r²SCAN+rVV10 run on Zn(0001)/KBr(110) (rock salt structure) (remark: this method failed a lab check: a work of adhesion's change between two substrates) finished: work of separation = 0.330 J/m², work of adhesion (at most twice the metal's surface energy) = 0.328 J/m², contact angle = 116 degrees
r²SCAN+rVV10 with HSE06 band edges run on tetragonal TaO2(100) deposited on rhombohedral MgCN2(11-20), lattice match 4 (remark: this method failed a lab check: a barrier's change between two metals on one substrate) finished: electron barrier = 1.27 eV, hole barrier = 3.76 eV